According to GW (G0W0 from PBE), marcasite-type RuP2 (Pnnm) (+3% uniaxial strain along [100], other dimensions held) has a computed minimum direct energy gap of 1.300 eV. According to PBE, Zr6Au2Cu (#12) has a DOS within ~0.2 eV of EF of 0.589 states/eV per atom. According to PBEsol, Sc2YInN4 (Pmm2) has a lowest optical phonon frequency at Γ (imaginary shown as negative) of 103.2 1/cm. According to PBEsol, YNbMo2 (P2/m) has a mean atomic volume of 18.4 Å^3/atom. At the GFN1-xTB (tight binding) level, Ga2InN3 (#146) (+1.6% strain along [0001], no Poisson relaxation) shows an elastic strain energy of 1.972 meV/atom and a uniaxial normal stress (compression negative) of 2.724 GPa. According to PBEsol, monoclinic barium bismuthate (#12) has an a-axis lattice constant of 10.60 Å, a b-axis length of 6.127 Å, a c-axis length of 6.192 Å, a calculated density of 7.976 g/cm³, an average nearest-neighbor distance of 2.258 Å and a cell angle beta (conventional cell) of 125.3 °. Experiment gives it a = 4.354 Å (perovskite, pseudo-cubic cell parameter of monoclinic crystal, powder x-ray diffraction, on the paper's own axes). Experiment gives BaBiO3 (orthorhombic) a density of 7.88 g/cm³. According to PBE, PdPtF6 (#148) has a bulk modulus B of 26 GPa. According to PET-OMat-S (machine-learned potential), ordered Ge1.5Sn1.5C (#160) has a lowest optical phonon frequency at Γ (imaginary shown as negative) of 25.23 1/cm. At the GFN1-xTB (tight binding) level, ordered In0.25Ga0.75N (#115) ((001)-plane biaxial strain: +1.2%) shows an elastic strain energy of 1.642 meV/atom and a mean in-plane stress σ∥ (positive = tensile) of 1.530 GPa. According to PBEsol, ordered In0.5Al0.5N (#156) (under 5 GPa) has a computed band gap of 1.01 eV. Measurements on In0.5Al0.5N (alloy, wurtzite, P63mc) find an optical gap of 2.56 eV (film, sputtered on sapphire, degenerate n-type 10^20-10^21 cm-3, Burstein-Moss shifted). At the MACE-MPA-0 (machine-learned potential) level, Cu3In (#221) (with the lattice vectors of Ag3In) shows a lowest optical phonon frequency at Γ (imaginary shown as negative) of -53.52 1/cm. At the PET-MAD-S 1.6+D3(BJ) (machine-learned potential) level, ordered InSe0.75S0.25 (#156) shows an elastic stiffness c44 of 10.04 GPa. According to PBEsol, orthorhombic perovskite BTO has a lowest optical phonon frequency at Γ (imaginary shown as negative) of -70.20 1/cm, a mean electronic dielectric constant ε∞ of 6.124 and an orientationally averaged refractive index in the long-wavelength limit of 2.475. Measurements on it find a refractive index of 2.395 (orthorhombic, at 589 nm, least principal value). Measurements on BaTiO3 (P4mm) find an electronic permittivity of 5.76 (square of refractive index). According to PBE, InAl2Sb3 (#8) (ordered, space group Cm, 44% unlike pairs) has a computed band gap of 0.51 eV. At the LDA level, a 2D slab of GeSb2S4 (remark: doubtful: the gap is so narrow that the bands may be crossed or inverted) shows a computed band gap of 0.03 eV. At the LDA level, a 2D slab of VNbS4 (in-plane strain: +1%, biaxial) shows a DOS within ~0.2 eV of EF of 0.902 states/eV per atom, a largest local spin magnetic moment μ_spin of 0.000 μB, an elastic strain energy of 2.500 meV/atom and an average in-plane stress σ2D (+ tensile, − compressive) of 1.499 N/m. According to PBE, AlSb (P63/mmc) has a computed band gap of 0.00 eV. In the lab, AlSb (sphalerite, F-43m) shows a band gap of 1.58 eV (300 K, indirect). According to PBE, In2Ga3AlN6 (#156) (remark: doubtful: it includes the strain energy of another functional's geometry) has a ΔHf of -0.30 eV per atom. According to PBEsol, CuAu-ordered InGaSb2 (P-4m2) (-0.8% uniaxial strain along [100]) has a mean atomic volume of 31.4 Å^3/atom. According to LDA (VWN), Pb2FeNbO6 (#123) has a DOS within ~0.2 eV of EF of 0.320 states/eV per atom, a spin polarization around the Fermi energy of -44.55 % and a largest local spin magnetic moment μ_spin of 3.129 μB. In experiments on PbFe0.5Nb0.5O3 (alloy, rhombohedral perovskite, R3), the ordered moment is 2.55 μB (polycrystal, for Fe, 4.2 K, neutron diffraction). According to PET-OMat-S (machine-learned potential), ordered Sn0.25Si0.75 (#115) (+3% biaxial strain in (001), no Poisson relaxation) has a lowest optical phonon frequency at Γ (imaginary shown as negative) of 107.7 1/cm. According to r2SCAN, SnGeSi (Imm2) (+2% uniaxial strain along [100]) (remark: doubtful: the gap is so narrow that the bands may be crossed or inverted) has a computed minimum direct energy gap of 0.065 eV. According to rev-vdW-DF2, Cu2SSe (P3m1) (-1% uniaxial strain along [11-20]) has an a-axis lattice constant of 3.883 Å, a c-axis length of 17.01 Å, a calculated density of 5.385 g/cm³, an average nearest-neighbor distance of 2.289 Å, a shortest bond length from Se to its first coordination sphere of 2.277 Å and a maximum distance from Se to its first-shell neighbors of 2.413 Å. At the PBE+SOC level, ordered Rb0.5Na0.5H (#123) (remark: doubtful) shows a reciprocal of the direction-averaged inverse hole effective mass of 0.885 m_0.